Calculated properties

compound & space group & functional & remark & result \\
\hline
Bi$_{2}$Ni$_{4}$Hf$_{3}$Sb$_{2}$ & I-42m & r2SCAN meta-GGA & signs depend on the cell's orientation & piezoelectric strain coefficient (d14) -1.1 pC/N; piezoelectric strain coefficient (d36) 0.0 pC/N \\
CdC$_{7}$H$_{2}$O$_{6}$·3H$_{2}$O & P1 & r2SCAN meta-GGA & signs depend on the cell's orientation & piezoelectric strain coefficient (d21) 2.5 pC/N; piezoelectric strain coefficient (d22) 4.3 pC/N; piezoelectric strain coefficient (d23) -5.0 pC/N; piezoelectric strain coefficient (d24) 6.2 pC/N; piezoelectric strain coefficient (d25) 1.1 pC/N; piezoelectric strain coefficient (d26) 3.0 pC/N \\
δ1-ZnLiPO$_{4}$ & - & r2SCAN meta-GGA & signs depend on the cell's orientation & piezoelectric strain coefficient (d15) -4.2 pC/N; piezoelectric strain coefficient (d24) 3.5 pC/N; piezoelectric strain coefficient (d31) -1.7 pC/N; piezoelectric strain coefficient (d32) 1.4 pC/N; piezoelectric strain coefficient (d33) 0.0 pC/N \\
FeSr$_{3}$SbO$_{7}$ & I4mm & r2SCAN+U and HSE06 & signs depend on the cell's orientation & piezoelectric strain coefficient (d15) -10.9 pC/N; piezoelectric strain coefficient (d31) 2.3 pC/N; piezoelectric strain coefficient (d33) -12.0 pC/N \\
Al$_{2}$ZnSeS$_{3}$ & P1 & r2SCAN meta-GGA & signs depend on the cell's orientation & piezoelectric strain coefficient (d21) 0.1 pC/N; piezoelectric strain coefficient (d22) -0.1 pC/N; piezoelectric strain coefficient (d23) 0.1 pC/N; piezoelectric strain coefficient (d24) -0.3 pC/N; piezoelectric strain coefficient (d25) -3.1 pC/N; piezoelectric strain coefficient (d26) 0.1 pC/N \\
V$_{3}$O$_{5}$F & Pmn2$_{1}$ & r2SCAN+U and HSE06 & signs depend on the cell's orientation & piezoelectric strain coefficient (d15) -2.5 pC/N; piezoelectric strain coefficient (d24) 9.5 pC/N; piezoelectric strain coefficient (d31) 1.4 pC/N; piezoelectric strain coefficient (d32) -0.7 pC/N; piezoelectric strain coefficient (d33) 1.7 pC/N \\
GaCo$_{2}$Ta$_{2}$Sb & I-42d & r2SCAN meta-GGA & signs depend on the cell's orientation & piezoelectric strain coefficient (d14) 7.3 pC/N; piezoelectric strain coefficient (d36) 7.4 pC/N \\
GaCd$_{2}$AgS$_{4}$ & Pmn2$_{1}$ & r2SCAN meta-GGA & signs depend on the cell's orientation & piezoelectric strain coefficient (d15) 11.9 pC/N; piezoelectric strain coefficient (d24) 12.1 pC/N; piezoelectric strain coefficient (d31) 3.8 pC/N; piezoelectric strain coefficient (d32) 4.6 pC/N; piezoelectric strain coefficient (d33) -7.4 pC/N \\
Mg2MnMoO6 & P1 & r2SCAN+U and HSE06 & signs depend on the cell's orientation & piezoelectric strain coefficient (d11) -2.3 pC/N; piezoelectric strain coefficient (d12) 1.7 pC/N; piezoelectric strain coefficient (d13) 1.1 pC/N; piezoelectric strain coefficient (d14) 3.3 pC/N; piezoelectric strain coefficient (d15) 3.9 pC/N; piezoelectric strain coefficient (d16) -1.5 pC/N \\
TiNi$_{4}$GeO$_{8}$ & F-43m & r2SCAN+U and HSE06 & signs depend on the cell's orientation & piezoelectric strain coefficient (d14) 0.3 pC/N \\
ZrAsO4 & Cm & r2SCAN meta-GGA & signs depend on the cell's orientation & piezoelectric strain coefficient (d31) 1.8 pC/N; piezoelectric strain coefficient (d32) -1.6 pC/N; piezoelectric strain coefficient (d33) 0.2 pC/N; piezoelectric strain coefficient (d35) 4.8 pC/N \\
triclinic Cu1 Mg2 O6 Te1 & P1 & r2SCAN and HSE06 & signs depend on the cell's orientation & piezoelectric strain coefficient (d21) 2.3 pC/N; piezoelectric strain coefficient (d22) -4.6 pC/N; piezoelectric strain coefficient (d23) -1.6 pC/N; piezoelectric strain coefficient (d24) 11.3 pC/N; piezoelectric strain coefficient (d25) -2.8 pC/N; piezoelectric strain coefficient (d26) 0.7 pC/N \\
In$_{3}$AsSe$_{3}$ & Pmn2$_{1}$ & r2SCAN+rVV10 and r2SCAN & signs depend on the cell's orientation & piezoelectric strain coefficient (d15) 3.8 pC/N; piezoelectric strain coefficient (d24) 15.0 pC/N; piezoelectric strain coefficient (d31) -0.9 pC/N; piezoelectric strain coefficient (d32) 2.3 pC/N; piezoelectric strain coefficient (d33) -0.1 pC/N \\
V$_{2}$Ni$_{2}$SrO$_{8}$ & I4$_{1}$cd & r2SCAN+U and HSE06 & signs depend on the cell's orientation & piezoelectric strain coefficient (d15) -4.4 pC/N; piezoelectric strain coefficient (d31) 0.4 pC/N; piezoelectric strain coefficient (d33) -5.4 pC/N \\
SnMgCu$_{2}$Te$_{4}$ & I-42m & r2SCAN+rVV10 and r2SCAN & signs depend on the cell's orientation & piezoelectric strain coefficient (d14) 2.6 pC/N; piezoelectric strain coefficient (d36) -0.1 pC/N \\
SrAg2SnSeS3 & P1 & r2SCAN+rVV10 and r2SCAN & signs depend on the cell's orientation & piezoelectric strain coefficient (d31) 2.0 pC/N; piezoelectric strain coefficient (d32) 3.9 pC/N; piezoelectric strain coefficient (d33) -6.9 pC/N; piezoelectric strain coefficient (d34) -1.9 pC/N; piezoelectric strain coefficient (d35) 10.6 pC/N; piezoelectric strain coefficient (d36) 12.5 pC/N \\